* tetragonal Rb<sub>2</sub>MgGeTe<sub>4</sub> (I-42m, no. 121), +0.8% isotropic strain within the (100) plane: PBEsol (remark: doubtful) static relative permittivity 10.0